Simulation summary

formula; space group; system; functional; remark; ΔE_sub [eV]
La2Ni4AlP3; P-4m2; Ga_Al center, 1/4 substitution; PBEsol; -; 0.02
Cu3NbS2Te2; Cmm2; Se_S center, 1/8 substitution; PBEsol; -; 0.29
BaLaAuTe3; Cmcm; Mg_Au center, 1/6 substitution; HSE06; doubtful: it includes the strain energy of another functional's geometry; -0.32
GaAlPAs; Pmm2; Zn substituting for Al, 1 in 8; PET-MAD-S 1.6 (machine-learned potential); -; 0.92
In2B5N7; Cm; Al_B center (site 4 of 5), 1/15 substitution; TM; doubtful: it includes the strain energy of another functional's geometry; -0.56
PdTl2F6; Fm-3m; Ge_Tl center, 1/8 substitution; PBEsol; -; 0.53
Ta6MnAl6; R-3m; vanadium-on-tantalum substitution (14-fold site), 1/24 substitution; r²SCAN; not the ground state; 0.13
La2Pd3CuAl4; P-4m2; Li substituting for Pd (4-fold site), 1 in 12; PBEsol; -; 1.73
Fr2VOF5; I4mm; N_O center, 1/4 substitution; PBEsol; -; 5.56
Hg2ZnSTe2; Cm; Sb substituting for Te (site 2 of 4), 1 in 12; PBEsol; -; 0.84
SnPtS3Te; Cm; As_Te center (site 1 of 2), 1/4 substitution; HSE06+D3(BJ); doubtful: it includes the strain energy of another functional's geometry; 0.67
Fr2ThAt6; Fm-3m; I_At center, 1/24 substitution; PET-MAD-S 1.6 (machine-learned potential); -; -0.34
Sc4C3; I-43d; Y_Sc center, 1/32 substitution; MACE-MPA-0 (machine-learned potential); -; 0.61
Heusler MnRu2Ga; -; Pb_Ga center, 1/8 substitution; PBEsol; not the ground state; 2.49
Ta3AlC2; P63/mmc; P_C center, 1/16 substitution; PBEsol; -; 2.27
TiS2; P-3m1; Mg_Ti center, 1/9 substitution; r2SCAN+D3(BJ); -; 3.00